With HSE06 hybrid DFT, we obtain for Au3BaSi in R3m, rhombohedral a calculated band gap Eg of 0.00 eV.

With HSE12s, we obtain for the (010) surface of ZnGaNO in Pmc21 (11.2 Å film) a calculated band gap Eg of 2.53 eV.

With AM05, we obtain for the (10-10) surface of Ga2Ti6As in P-62m, hexagonal (film 12.1 angstroms in thickness) a calculated band gap Eg of 0.00 eV.

Calculations on CdHg3S2Te2 in Amm2 with r2SCAN+D3(BJ) yield a calculated band gap Eg of 0.00 eV.

With DFT-LDA, we obtain for the (110) surface of AuIrHf4 in P4/mmm, tetragonal (film 4.6 angstroms in thickness) a calculated band gap Eg of 0.00 eV.

Calculations on ScPdCuSn in F-43m with HSEsol yield a calculated band gap Eg of 0.00 eV.

With HSE06 hybrid DFT, we obtain for the (110) surface of AlNiRuMg in F-43m, cubic (film 4.2 angstroms in thickness) a calculated band gap Eg of 0.00 eV.

With GW (G0W0 from r2SCAN), we obtain for α-cristobalite SiO2 in P41212 a calculated band gap Eg of 8.72 eV. Experiment gives SiO2 (phase not stated) a band gap of 9.0 eV (indirect).

With HSE12s, we obtain for the (100) surface of PdPtZr6 in I4/mmm, tetragonal (film 4.7 angstroms in thickness) a calculated band gap Eg of 0.00 eV.

With HISS, we obtain for the (001) surface of Sn2PdMg2 in I41/amd, tetragonal (film 9.8 angstroms in thickness) a calculated band gap Eg of 0.00 eV.

Calculations on the (110) surface of Co4Mn in I4/m, tetragonal (film 11.6 angstroms in thickness) with DFT (PBEsol) (remark: doubtful) yield a calculated band gap Eg of 0.00 eV.

With HSE06 hybrid DFT, we obtain for the (010) surface of TlLi2Cl3 in Immm, orthorhombic (film 5.1 angstroms in thickness) a calculated band gap Eg of 5.49 eV.

Calculations on the (010) surface of CoPTe in P21/c, monoclinic (film 8.7 angstroms in thickness) with HSE06 hybrid DFT (remark: doubtful: the run may have ended in a false, metastable or unconverged electronic or spin state) yield a calculated band gap Eg of 0.00 eV.

Calculations on an atomically thin sheet of BiSb3SeTe5 in Cm, monoclinic (1-layer slab) with r2SCAN+D3(BJ) yield a calculated band gap Eg of 0.96 eV.

With HSE06 hybrid DFT, we obtain for the (110) surface of Sc2RuCo in P4/mmm (11.1 Å film) a calculated band gap Eg of 0.00 eV.

Calculations on Hg4Au3AgSe4 in P-1, triclinic with SOGGA yield a calculated band gap Eg of 0.22 eV.